At the one-shot HSE06 on r²SCAN+rVV10 orbitals and geometries level, a slab model of the monoclinic ZrO2 (011) surface (P21/c, free-standing, 8 cation layers) (3 NH3(ads) per side per cell, cell area 38 Å²) (remark: not checked against measurements; sensitive to the arrangement of H; the k-mesh can miss a band edge) shows a VBM depth below the mean vacuum level of the two faces of 4.91 eV, a mean of the top- and bottom-surface EAs of 0.74 eV and a calculated band gap (counting any surface states) of 4.17 eV.